{"compound": "Si on Ga's site with added H near the interface of pseudomorphic Al0.25Ga0.75N on GaN(0001)", "system": "interface 1 (Al0.25Ga0.75N on Ga-polar GaN(0001)), 3.6 Å into the GaN", "method": "HISS", "remark": "one site in one model; a metastable level in HSE06; the passivant doesn't stay bonded at the defect; the same calculation in HSE06 missed its lab check", "+2/+1 trap level above the GaN valence band edge [eV]": 4.03, "+1/0 trap level above the GaN valence band edge [eV]": 1.66}